Simulation summary

HISS run on monoclinic HfO2 (#14), As-on-Hf substitution, net spin moment: 1 μB for charge 0, 0 μB for charge -1 (remark: one charge is never the lowest (negative U); the host also self-traps holes; such barriers missed their lab check, and real ones can be far lower) finished: ΔE_b for hole capture, q = -1 (classical, from potential energy curves along the configuration coordinate) = 0.52 eV, Marcus activation energy for hole capture by the defect in charge state -1 = 0.23 eV